Cu_Hf in HfZrO₄ (Pc) (polar orthorhombic phase, Hf and Zr in alternate (001) planes, charge -3, atom: Zr with 7 O at 2.06 to 2.28 Å, 3.2 Å from the defect) was studied in HSE06 ΔSCF on r²SCAN geometries (remark: such values missed their lab check, which had only other elements), where its Zr 3d core-level binding energy shift from the defect-free crystal equals -0.74 eV.